Calculated properties

Compound  System  Theory  Remark  Result
amorphous Al2O3 surface with an OH density of 7.2 nm⁻²  WCl5 adsorbed on a full inhibitor layer of bis(dimethylamino)dimethylsilane (bound by SiMe2(NMe2)2 + H* → SiC4H12N* + C2H7N; 1.8 per nm²), A = 1.11 nm² per cell  r2SCAN+rVV10  it binds more strongly between the inhibitors; one patch of a glass that a learned potential made; the slab has a lower form  shortest distance from the molecule's Cl to the surface's H 2.45 angstrom; smallest separation between an W atom of the molecule and an N atom of an inhibitor 2.32 angstrom; Δz of the precursor's W from the undisturbed layer's top heavy atom, positive above it 0.2 angstrom; total Bader charge of the adsorbed molecule -0.22 e
amorphous SiO2 surface with an OH density of 4.1 nm⁻²  TiCl4 adsorbed on a full inhibitor layer of bis(dimethylamino)dimethylsilane (bound by SiMe2(NMe2)2 + H* → SiC4H12N* + C2H7N; 2.1 per nm²), less one molecule per cell,, A = 1.45 nm² per cell  r2SCAN+rVV10  one patch of a glass that a learned potential made; the reference layer relaxed to a lower form; the slab has a lower form  shortest distance from the molecule's Cl to the surface's H 2.43 angstrom; smallest separation between an Ti atom of the molecule and an N atom of an inhibitor 2.48 angstrom; shortest distance from the molecule's Ti to the surface's O 2.18 angstrom; Δz of the precursor's Ti from the undisturbed layer's top heavy atom, positive above it -0.8 angstrom; total Bader charge of the adsorbed molecule -0.14 e
a-Si3N4 with 4.3 NH2/nm² and 4.3 NH/nm²  MoCl5 adsorbed on a full inhibitor layer of hexafluoroacetylacetone (enol) (bound by Hhfac + NH2* → C5HO2F6* + NH3; 1.7 per nm²), A = 1.16 nm² per cell  r2SCAN+rVV10  one patch of a glass that a learned potential made; the slab has a lower form  shortest distance from the molecule's Cl to the surface's H 2.66 angstrom; Δz of the precursor's Mo from the undisturbed layer's top heavy atom, positive above it -0.4 angstrom; total Bader charge of the adsorbed molecule -0.20 e
disordered RuO2 layer on Ru(0001), with 3.8 OH per nm² (a model of ruthenium's native oxide)  MoCl5 adsorbed on a full inhibitor layer of acetic acid (bound by AcOH + OH* → C2H3O2* + H2O; 3.8 per nm²), less one molecule per cell,, A = 1.57 nm² per cell  r2SCAN+rVV10  one patch of a glass that a learned potential made; the reference layer relaxed to a lower form  shortest distance from the molecule's Cl to the surface's H 2.00 angstrom; shortest distance from the molecule's Cl to the surface's Ru 2.40 angstrom; shortest distance from the molecule's Mo to the surface's O 1.90 angstrom; Δz of the precursor's Mo from the undisturbed layer's top heavy atom, positive above it -1.3 angstrom; total Bader charge of the adsorbed molecule -0.36 e
amorphous HfO2 surface with an OH density of 6.7 nm⁻²  MoCl5 adsorbed on a full inhibitor layer of 3-hexyne (bound by hexyne + H* → C6H11*; 2.5 per nm²), A = 1.19 nm² per cell  r2SCAN+rVV10  one patch of a glass that a learned potential made; the adsorbed precursor is ionized, so this holds only at about one per cell  shortest distance from the molecule's Cl to the surface's H 2.12 angstrom; Δz of the precursor's Mo from the undisturbed layer's top heavy atom, positive above it 0.1 angstrom; total Bader charge of the adsorbed molecule -0.78 e
a-MoO3 surface (4.1 OH nm⁻²) representing the native oxide of molybdenum  MoCl5 adsorbed on a full inhibitor layer of 3-hexyne (bound by hexyne + H* → C6H11*; 2.7 per nm²), less one molecule per cell,, A = 1.46 nm² per cell  r2SCAN+rVV10  one patch of a glass that a learned potential made  shortest distance from the molecule's Cl to the surface's H 2.01 angstrom; shortest distance from the molecule's Mo to the surface's O 2.11 angstrom; Δz of the precursor's Mo from the undisturbed layer's top heavy atom, positive above it -1.2 angstrom; total Bader charge of the adsorbed molecule -0.08 e
amorphous Si2N2O (1.7 NH2/nm², 3.4 OH/nm², 3.4 NH/nm²)  MoCl5 adsorbed on a full inhibitor layer of (dimethylamino)trimethylsilane (bound by SiMe3(NMe2) + H* → SiC3H9* + C2H7N; 2.5 per nm²), less one molecule per cell,, A = 1.18 nm² per cell  r2SCAN+rVV10  one patch of a glass that a learned potential made; the slab has a lower form  shortest distance from the molecule's Cl to the surface's H 2.79 angstrom; Δz of the precursor's Mo from the undisturbed layer's top heavy atom, positive above it 0.6 angstrom; total Bader charge of the adsorbed molecule -0.25 e